Calculated properties

When N_O near the a-HfO2/a-InGaZn4O7 interface (0.8 Å into the amorphous InGaZn4O7 from interface 2, at a site bonded to 1 Hf + 1 In + 2 Zn) is calculated with DFT (r2SCAN) (remark: one site in one model; a metastable level in HSE06; the glass itself may hold the carrier; the same calculation in HSE06 missed its lab check), the E_t − E_v (0/-1), a-InGaZn4O7 is 0.79 eV.